We ran HSE06 hybrid DFT on Ga4PBi3 (#215) and found that its calculated band gap is 0.0 eV.
We ran GGA-PBEsol on a W2Mo13(001) slab (#2) (12.8 Å film) (remark: doubtful: a label or description may not fit the structure that was computed) and found that its surface energy is 3.7 J/m2.
We ran r2SCAN meta-GGA on the (11-20) surface of TiPtGa (P63/mmc) (4.4 Å film) and found that its density of states within about 0.2 eV of the Fermi level is 0.854 states/eV per atom.
When a Ca2AuGa(110) slab (#123) (7.6 Å film) is calculated with HISS+SOC, the density of states within about 0.2 eV of the Fermi level is 0.560 states/eV per atom.
When NaBTiO4 (#82) is calculated with HSE06 hybrid DFT, the volume is 13 Å³/atom.
We ran GGA-PBEsol on Ni3AuSb8 (#148) and found that its bulk modulus is 100 GPa.
We ran GGA-PBEsol on Sn3PbSSeTe2 (#107) (remark: doubtful: the cell and its end members may not have kept one structure) and found that its energy of mixing from Pb4SSeTe2 and Sn4SSeTe2 in the P4mm structure is 2.732 meV/atom.
We ran HSE06 hybrid DFT on Y2Pd4InGe3 (C222) and found that its density of states within about 0.4 eV of the Fermi level is 0.451 states/eV per atom.
We ran HSE12s on tellurium on the selenium site in ordered PdSe0.5S1.5 (#4) (1 in 4) and found that its density of states within about 0.4 eV of the Fermi level is 0.014 states/eV per atom.
When LaBiO3 (#148) is calculated with GGA-PBEsol, the volume is 17 Å³/atom.
When MnZnTi2O6 (R3) is calculated with r2SCAN meta-GGA, the lattice constant a is 5.098 Å and the lattice constant c is 14.04 Å.
When carbon on the nitrogen site (site 3 of 5) in HfZrTi3N5 (#160) (20% C) is calculated with HSE06 hybrid DFT, the density of states within about 0.4 eV of the Fermi level is 0.285 states/eV per atom.